Formula; Space group; Case; Theory; Remark; Result
monoclinic tantalum vanadium oxide TaVO5; Pm; -; DFT (PBE); -; calculated smallest direct gap 1.245 eV
HfSnO4; Cmmm; +3% uniaxial strain along [100]; DFT (PBE); doubtful; static dielectric constant 19.5
orthorhombic niobium titanium silicide NbTi3Si4; Pmmm; +2.4% biaxial strain in the (001) plane; PET-OMat-S (machine-learned potential); -; "energy relative to the unstrained cell 8.605 meV/atom; mean in-plane stress, positive in tension 3.324 GPa"
trigonal ordered Cd0.5Zn0.5Se; P3m1; -; PBE+D3(BJ); -; mean electron effective mass 0.07 m_e
rhombohedral ordered PbS0.5Se0.5; R-3m; -; PET-OMat-S (machine-learned potential); -; volume 28.5 Å³/atom
monoclinic lanthanum lutetium fluoride LaLuF6; P2/m; on the lattice of YLuF6; HSE06 hybrid DFT; -; calculated smallest direct gap 9.154 eV
trigonal GeSi5C6; P3m1; on the lattice of SnSi5C6; GFN1-xTB (tight binding); -; calculated band gap 2.23 eV
trigonal HfSi3C4; P3m1; at 6 GPa; GFN1-xTB (tight binding); doubtful; mean electron effective mass 2.99 m_e